otherwise H-covered Si(001)-2×1, band of the antisymmetric Ge-H stretch of GeH3 bonded to Ge (2 modes per cell) at the reacting site after the step GeH4(g) → GeH3* + H* (at the two atoms of one dimer (bare Si and bare Ge)), 2.4 nm² cell by PBEsol (remark: the product may have lower forms) -> intensity-weighted centroid of the harmonic frequencies 2088 1/cm